DFT results

Within PBEsol, Mg on the Si site (Mg_Si) in HP3-SiS2 (1/8 substitution) is found to have a total spin moment per cell of 1.998 μ_B and a maximum site-projected spin moment of 0.182 μ_B.
Within HSE06, monoclinic Pb2PdCl6 (space group P21/c) is found to have a minimum nearest-neighbour distance of 2.301 angstrom.
orthorhombic AlIn3P4 (space group Cmce) was studied in PBEsol, where its volume equals 19.6 Å3/atom.
tetragonal Hf2Pt2InSb (space group I-42d) was studied in vdW-DF-cx (remark: doubtful), where its average electron effective mass equals 0.75 m_e.
Cu on the Si site (Cu_Si) in tetragonal HfNi2Si2 (space group I4/mmm) (1/10 substitution) was studied in r2SCAN+rVV10, where its D(E) averaged from about 0.4 eV below to about 0.4 eV above EF equals 0.584 states/eV per atom.
A sheet of monoclinic Pd3NiSe8 (space group C2/m) (2-layer-thick film) was studied in r²SCAN, where its D(E) averaged from about 0.2 eV below to about 0.2 eV above EF equals 0.410 states/eV per atom.
Within r²SCAN, tetragonal AgZn2MnS4 (space group I-42m) is found to have a D(E) averaged from about 0.4 eV below to about 0.4 eV above EF of 0.271 states/eV per atom, a spin polarisation of the electronic states near the Fermi level of 98.45 % and a maximum site-projected spin moment of 3.901 μ_B.
A (100) slab of tetragonal BaPdSn3 (space group I4mm) (4.9 Å thin film) was studied in HSE06 (remark: doubtful: it includes the strain energy of another functional's geometry), where its surface energy per unit area equals 0.66 J m⁻².
Within PBEsol, tetragonal AgCuAl2Se4 (space group I-42m) (remark: without LO-TO splitting) is found to have a highest-frequency Γ mode without LO–TO splitting of 377 cm⁻¹.
A sheet of monoclinic Ga3SeS2 (space group Cm) (2-layer-thick film) was studied in r2SCAN+D3(BJ) (remark: doubtful), where its ionization potential (IP) equals 5.77 eV.
Within r²SCAN, a (001) slab of monoclinic MgGaAs (space group C2) (7.5 Å thin film) is found to have a surface energy per unit area of 0.34 J m⁻².
Within HSE06@PBE, the (11-20) surface of LiBC (space group P63/mmc) (5.5 Å film) is found to have a calculated E_gap of 1.42 eV.